Computed values

Pb3Sn2S2Se3 [R3m], -0.5% biaxial strain in the (11-20) plane
functional: SevenNet-0 (machine-learned potential)
remark: without LO-TO splitting
ω<sub>max</sub>(Γ): 196 cm⁻¹

monoclinic TaTiGe<sub>2</sub> [P2/m, #10]
functional: PBEsol
bulk modulus B<sub>0</sub>: 151 GPa

CuGeTe [Pmn21]
functional: PBEsol
minimum optical phonon frequency ω<sub>min</sub> at the Γ point (imaginary modes negative): 61.35 cm⁻¹
electron-phonon interaction constant lambda: 0.708
electron mean free path at 300 K: 4.750 nm

Ag2CdSnSe4 [I-42m], +3% biaxial strain in the (110) plane
functional: PET-OMat-S (machine-learned potential)
minimum optical phonon frequency ω<sub>min</sub> at the Γ point (imaginary modes negative): 31.88 cm⁻¹